Simulation summary

* Si_3≡Si• centre near the interface of SiO2 on Si0.75Ge0.25(001) strained to Si, 0.8 Å into the Si0.75Ge0.25 from interface 2, total charge 0, reaction: Si-H + HF → Si-F + H2: r²SCAN + transition-state theory with a kT/h prefactor (remark: one path at one site in one model; not checked against measurements) log10 of the forward rate constant (s⁻¹) from the ZPE-corrected barrier at 125 °C -3.5, log10 of the forward rate constant (s⁻¹) from the ZPE-corrected barrier at 400 °C 3.4, common logarithm of the zero-point-corrected back-reaction rate in s⁻¹ at 125 °C -9.1, common logarithm of the zero-point-corrected back-reaction rate in s⁻¹ at 400 °C 0.1
* Si(001)/SiO2 interface, Si dangling bond (backed by three Si, a model of the Pb1 centre) near the interface, 0.6 Å into the Si from interface 2, total charge 0, reaction: Si• + H2 → Si-H + H: RPBE + transition-state theory with a kT/h prefactor (remark: one path at one site in one model; the same calculation in HSE06 missed its lab check) log10 of the forward rate constant (s⁻¹) from the ZPE-corrected barrier at 125 °C 0.3, log10 of the forward rate constant (s⁻¹) from the ZPE-corrected barrier at 400 °C 5.7
* single O vacancy near where Al2O3 meets the Ga-terminated (001) face of GaAs, 0.1 Å into the amorphous Al2O3 from interface 1, the upper cation-terminated (001) face of GaAs against Al2O3, total charge 0, reaction: the O vacancy + H2 → 2 H on its cations: r²SCAN + transition-state theory with a kT/h prefactor (remark: one path at one site in one model; not checked against measurements) log10 of the forward rate constant (s⁻¹) from the ZPE-corrected barrier at 125 °C 9.8, log10 of the forward rate constant (s⁻¹) from the ZPE-corrected barrier at 400 °C 11.3, common logarithm of the zero-point-corrected back-reaction rate in s⁻¹ at 125 °C -4.5, common logarithm of the zero-point-corrected back-reaction rate in s⁻¹ at 400 °C 2.8
* three-coordinated Ge defect (2 × Ge, 1 × O neighbors) near the interface of Ge(001) with GeO2, 0.9 Å into the Ge from interface 1, total charge 0, reaction: Ge-H + HF → Ge-F + H2: r²SCAN + transition-state theory with a kT/h prefactor (remark: one path at one site in one model; not checked against measurements) log10 of the forward rate constant (s⁻¹) from the ZPE-corrected barrier at 125 °C -5.9, log10 of the forward rate constant (s⁻¹) from the ZPE-corrected barrier at 400 °C 2.0, common logarithm of the zero-point-corrected back-reaction rate in s⁻¹ at 125 °C -8.3, common logarithm of the zero-point-corrected back-reaction rate in s⁻¹ at 400 °C 0.6